- Ti4Cu3Au in P4mm: DFT-r2SCAN L* 83, a* -5, CIELAB b* 11, C* (CIELAB color) 12
- Mg3Cu2Zn7 in R-3m: DFT-r2SCAN Bader volume averaged over Mg sites 6.7 Å3, Bader volume averaged over Cu sites 16.6 Å3, Bader volume averaged over Zn sites 18.7 Å3
- TiRuGa in I4mm: DFT-r2SCAN bare intraband plasma frequency ħω_p 2.42 eV, minimum Drude plasma frequency over polarization directions 2.37 eV, lowest plasmon energy 19.08 eV, solar absorptance at zero transmittance 50 %, visible light transmittance of a 10 nm film 20 %, hyperbolic window width 0.00 eV
- Ti2RhAuAl2 in P-6m2: DFT-r2SCAN shear modulus μ 55.3 GPa, modulus of elasticity in tension 148 GPa, Poisson ratio (ν) 0.34, mass per unit volume 7.99 g/cm³, hydrostatic bulk modulus 146 GPa, universal anisotropy factor A_U 0.70
- Cs2CdSn in Cmcm: DFT-r2SCAN electron effective mass along [100] 0.48 mₑ, electron mass parallel to the c-axis 0.54 mₑ, electron effective mass m_e* along the b direction 0.68 mₑ
- AgMg2WO6 in P1: DFT-r2SCAN magnetic moment 0.10 μB per atom
- Sc3Cu4Ge2 in P-62m: DFT-r2SCAN Bader volume averaged over Sc sites 11.1 Å3, Bader volume averaged over Cu sites 15.8 Å3, Bader volume averaged over Ge sites 22.9 Å3
- Ca4Al6O12S in I-43m: DFT-r2SCAN mean atoms-in-molecules (AIM) charge on Ca 1.61 e, mean atoms-in-molecules (AIM) charge on Al 2.56 e, mean atoms-in-molecules (AIM) charge on O -1.69 e, mean atoms-in-molecules (AIM) charge on S -1.54 e